Computed values

DFT (PBEsol) predicts that the band of the O-H stretch of OH bonded to Hf (one mode per cell) at the reacting site before the step O-H* + SiMe3(NMe2) → O-SiMe3* + HNMe2 on hydroxylated (-111) surface of monoclinic HfO2 with 2.3 terminal OH/nm² and 2.3 bridging OH/nm² (computational cell 1.3 nm² in area) (remark: not checked against measurements) has an infrared intensity (per cell, field normal to the surface) of 11 km/mol.
r2SCAN+rVV10 gives the band of the symmetric Ge-Si stretch of Si bonded to two Cl and two Ge (mixed with the symmetric Si-Cl stretch of Cl bonded to Si; motion of the slab's own bonds; one mode per cell) at the reacting site after the step SiCl2(g) → SiCl2* (at the two atoms of one dimer (bare Ge and bare Ge)) on otherwise H-terminated Si(001)-2×1 (computational cell 2.4 nm² in area) (remark: not checked against measurements; this method's intensities are noisy on Si and Ge, and weak ones by twofold or more; the product may have lower forms; less sure, as it couples to atoms that were held) an infrared intensity (per cell, field normal to the surface) of 1.9 km/mol.
DFT (PBEsol) predicts that the band of the symmetric C-H stretch of CH3 bonded to O (3 modes per cell) at the reacting site after the step O-H* + Hf(OMe)4 → O-Hf(OMe)3* + MeOH on (101)-oriented alpha-cristobalite SiO2 with 4.9 Q3 Si-OH surface sites per nm² (computational cell 1.6 nm² in area) (remark: not checked against measurements; the product may have lower forms; rough, from few k-points) has an infrared intensity (per cell, summed over both in-plane directions) of 130 km/mol.
r2SCAN+rVV10 predicts that the band of the up-and-down vibration of H bonded to three Ru (one mode per cell) at the reacting site after the step H2O → OH* + H* (H2O dissociates at a bond to H) on bare Ru(0001) (1.0 nm² cell) (remark: not checked against measurements; the product may have lower forms) has an infrared intensity (per cell, field normal to the surface) of 0.1 km/mol.
DFT (PBEsol) predicts that the band of the wag of NH2 bonded to Hf and Si (the higher in wavenumber of 2 such; one mode per cell) at the reacting site after the step N-H* + Hf(OMe)4 → N-Hf(OMe)3* + MeOH on (0001)-oriented β-Si3N4 with 6.0 NH2 and 6.0 NH surface species per nm² (computational cell 1.5 nm² in area) (remark: not checked against measurements; the product may have lower forms; rough, from few k-points) has an infrared intensity (per cell, summed over both in-plane directions) of 110 km/mol.
DFT (PBEsol) gives the band of the symmetric C-H stretch of CH3 bonded to Si (3 modes per cell) at the reacting site after the step N-H* + SiMe3(NMe2) → N-SiMe3* + HNMe2 on (10-10) surface of AlN with one NH2 group bonded to each outermost aluminum and one hydrogen atom to each outermost nitrogen (computational cell 0.9 nm² in area) (remark: not checked against measurements; the product may have lower forms) an infrared intensity (per cell, field normal to the surface) of 3.0 km/mol.
DFT (PBEsol) predicts that the band of the Ge-Cl stretch of Cl bonded to Ge (one mode per cell) at the reacting site after the step HfCl4 → HfCl3* + Cl* on bare Ge(100), with buckled dimers (p(2×2)) (1.3 nm² cell) (remark: not checked against measurements; the product may have lower forms) has an infrared intensity (per cell, field normal to the surface) of 3.9 km/mol.
rev-vdW-DF2 gives the band of the antisymmetric C-H stretch of CH3 bonded to Si (6 modes per cell) at the reacting site after the step O-H* + SiMe3(NMe2) → O-SiMe3* + HNMe2 on hydroxylated alpha-Al2O3 (0001) carrying 15.3 × 10¹⁴ bridging OH/cm² (computational cell 1.4 nm² in area) (remark: not checked against measurements; the product may have lower forms) an infrared intensity (per cell, field normal to the surface) of 32 km/mol.